Simulation summary

According to DFT (r2SCAN), HfCu₂ (space group P6/mmm) has a formation energy of -0.14 eV atom⁻¹.
At the DFT (PBEsol) level, NbIr5 (space group Cmmm) shows a formation energy of -0.38 eV atom⁻¹.
At the DFT (r2SCAN) level, Sr₂CaMoO₆ (space group C2/m) shows a formation energy of -2.93 eV atom⁻¹.
According to DFT (r2SCAN), MoIrZn (space group P4mm) has a formation energy of -0.21 eV atom⁻¹.
According to DFT-LDA, MgCdGe₂Bi₄ (space group I4̄) has a formation energy of 0.13 eV atom⁻¹.
At the DFT (PBEsol) level, Nb2N2SO (space group P-1) shows a formation energy of -1.35 eV atom⁻¹.
According to DFT (PBEsol), InAl₄P₅ (space group Imm2) has a formation energy of -0.50 eV atom⁻¹.
According to PBEsol+D3, K₂NaInF₆ (space group Fm3̄m) has a formation energy of -3.02 eV atom⁻¹.
At the DFT (r2SCAN) level, ZrSi (space group Pm-3m) shows a formation energy of -0.31 eV atom⁻¹. As measured, ZrSi (phase not stated) has a formation enthalpy of -155 kJ/mol (298 K).
At the rMS-RPBEl level, TaPt₂S₃Se₃ (space group P3m1) (remark: doubtful: it includes the strain energy of another functional's geometry) shows a formation energy of -0.42 eV atom⁻¹.
According to DFT (r2SCAN), Ta₂NbSn₂ (space group P4/mbm) has a formation energy of 0.21 eV atom⁻¹.
According to DFT-LDA, MgYPd2 (space group P4/mmm) has a formation energy of -0.79 eV atom⁻¹.
At the BEEF-vdW level, RbVCl₆ (space group R3̄) shows a formation energy of -1.39 eV atom⁻¹.
According to DFT-LDA, Sc₄AsSb₂Bi (space group P2/m) (remark: doubtful: it includes the strain energy of another functional's geometry) has a formation energy of -1.02 eV atom⁻¹.
According to hybrid DFT (HSE06), Ta₃W₅ (space group Im3̄m) has a formation energy of -0.09 eV atom⁻¹.
At the MS1 level, ReGa (space group P2₁3) shows a formation energy of 0.15 eV atom⁻¹.
At the DFT-LDA level, InGaAl2P4 (space group Amm2) (remark: doubtful: it includes the strain energy of another functional's geometry) shows a formation energy of -0.43 eV atom⁻¹.
At the PBEsol+D3 level, SbNSe (space group P2₁/c) (remark: doubtful: the cell isn't fully relaxed) shows a formation energy of -0.04 eV atom⁻¹.
According to DFT (r2SCAN), WPt8 (space group I4/mmm) has a formation energy of -0.21 eV atom⁻¹.
According to r2SCAN-L, SrLaAgIn (space group F4̄3m) has a formation energy of -0.39 eV atom⁻¹.
According to DFT (PBEsol), Mg₂CuAl (space group Amm2) has a formation energy of -0.04 eV atom⁻¹.
At the OFR2 level, TiMo3 (space group Immm) shows a formation energy of -0.14 eV atom⁻¹.
According to hybrid DFT (HSE06), ZnInAlSe₄ (space group I4̄) has a formation energy of -0.86 eV atom⁻¹.
At the mBEEF level, Ni₅Sn (space group R32) (remark: doubtful: it includes the strain energy of another functional's geometry) shows a formation energy of -0.04 eV atom⁻¹.